| Compound | System | Method | Remark | Result |
|---|---|---|---|---|
| monoclinic hafnium dioxide | Nb_Hf-In_Hf pair, overall spin moment 0 μB when the defect charge is 0, 1 μB when it is -1 | DFT-r2SCAN | such barriers missed their lab check, and real ones can be far lower | nonradiative electron capture barrier in the Marcus approximation, charge state 0 before capture 0.04 eV |
| the aqueous cleavage of the Si-N bond of Si(NHSiH3)(NH2)2-NH2 (a cluster model of silicon nitride) by OH⁻ with N(CH3)4⁺ | 3 further explicit waters, etchant at 1 mol/L, its parts already together, associative path | ωB97M-V/SMD//B3LYP-D4 | this method missed its lab check | electronic energy ΔE of the prereaction complex referenced to the free reactants -42.3 kJ/mol; electronic energy of the first transition state (Si-O bond formation) relative to the separated reactants -0.3 kJ/mol; relative electronic energy of the first intermediate (adduct, separated reactants = 0) -42.7 kJ/mol; electronic energy of the second saddle point (H transfer) relative to the separated-reactant asymptote -38.8 kJ/mol; electronic energy of the adduct intermediate IM2 with respect to the separated reactants -65.2 kJ/mol; electronic energy of INT3 (adduct) relative to the separated reactants -60.4 kJ/mol |
| polar-oriented Al₀.₂₅Ga₀.₇₅N with SiO₂ overlayers | added Si atom (bonded to 3 N at 1.89 to 1.95 Å; 0.5 Å into the Al0.25Ga0.75N from the interface at the metal face (0001) of Al0.25Ga0.75N) at a Ga dangling bond (backed by three N) with Si in place of the Ga (charge 0; 0.5 Å into the Al0.25Ga0.75N from the interface at the metal face (0001) of Al0.25Ga0.75N) in a stack | HSE06 ΔSCF | atoms' shifts narrowly missed their lab check; one small model of the interface; the frozen core made Si's shifts 12% too large in test molecules; includes this model's interface dipole | E_B − ⟨E_B⟩ for Si 2p (average taken inside the amorphous SiO₂ without the defect) -2.50 eV |
| cubic indium sesquioxide | Y_In center, In site with C2 symmetry, charge state +2, free-carrier scattering neglected | HSE06 (partly with r2SCAN force constants) + T-matrix and Boltzmann transport | the same calculation in r2SCAN missed its lab check on dopants that give free carriers; the defect's scattering is probably a little low | number density of defects degrading the 300 K lattice thermal conductivity by 10% 7.2e+19 cm⁻³ |
| Si dangling-bond defect of the Si_2O≡Si type near the interface of Al₂O₃ on Si(001) | 0.6 Å into the Si from interface 2, the lower (001) face of Si against Al2O3, total charge 0, reaction: Si-F + H2O → Si-OH + HF | HISS | one path at one site in one model; an end point may not be fully relaxed; the path dips below its end; not checked against measurements | reverse activation energy 0.65 eV; reaction energy (negative = exothermic) 1.41 eV |
| gaseous Ta(CH3)Cl2F2 | - | ωB97X-D3(BJ) | - | dipole moment 1.57 D |
| heavily bismuth-doped β-Ga₂O₃ (C2/m) with dopants occupying 8.33% of the gallium sites (3.2×10²¹ atoms/cm³) | charge-neutral periodic doping, site bonded to 6 oxygen atoms, cell fixed to the undoped r2SCAN lattice, no spin-orbit interaction | DFT-r2SCAN | not checked against measurements | calculated centroid of the Bi s-derived gap state above the VBM 1.35 eV; calculated minimum energy of the Bi s in-gap band above the VBM 1.12 eV; calculated Bi s in-gap band maximum above the valence-band maximum 1.48 eV; occupation of the in-gap Bi s state 100 %; Bi-projected weight of the Bi s-derived gap state 27 % |
| wurtzite Ga₀.₆₇Sc₀.₃₃N(0001) sandwiched between short-circuited B-terminated ZrB₂(0001) electrodes | 8 cation layers, cation-ordered alloy with the minority species in zigzag chains, AlB₂-structured ZrB₂ strained into lattice match with the film, sharp-interface monodomain model | r2SCAN+rVV10 | not checked against measurements | minimum in-plane principal strain applied to the electrode to match the film (positive for tension) 4.4 %; maximum in-plane principal strain applied to the electrode to match the film (positive for tension) 4.4 % |